Computed values

1. indium vacancy (V_In) close to the interface between amorphous HfO2 and amorphous In3GaZn2O8, 3.2 Å into the a-In3GaZn2O8 from interface 1: HISS (remark: one site in one model; shallow levels aren't counted; includes a wider rearrangement of the stack; a broken-symmetry spin state) equilibrium charge state for EF = E_VBM of a-In3GaZn2O8 2 e, equilibrium defect charge in the n-type limit, EF = EC of amorphous In3GaZn2O8 -3 e